Simulation summary

We ran Boltzmann transport with scattering in proportion to the density of states (r2SCAN's bands fitted to HSE06's, with spin-orbit coupling) on ordered Sn0.2Ge0.8Te (R3m, #160) (temperature: 600, bands: hse06) and found that its Seebeck coefficient without doping at 600 K, with scattering in proportion to the density of states is -168 μV/K.
We ran scattering in proportion to the density of states in r2SCAN with spin-orbit coupling on SrCaSn (Pnma, #62) (temperature: 600) and found that its Seebeck coefficient without doping at 600 K, with scattering in proportion to the density of states is -424 μV/K.
When alpha-antimony telluride (temperature: 600) is calculated with scattering in proportion to the density of states in r2SCAN with spin-orbit coupling, the Seebeck coefficient without doping at 600 K, with scattering in proportion to the density of states is -15 μV/K.
We ran Boltzmann transport with scattering in proportion to the density of states (r2SCAN's bands fitted to HSE06's, with spin-orbit coupling) on Bi2ICl (C2/m) (temperature: 600, bands: hse06) and found that its Seebeck coefficient without doping at 600 K, with scattering in proportion to the density of states is 34 μV/K.
When CaNd3ON3 (P4/mmm) (temperature: 600) is calculated with scattering in proportion to the density of states in PBE with spin-orbit coupling, the Seebeck coefficient without doping at 600 K, with scattering in proportion to the density of states is -85 μV/K.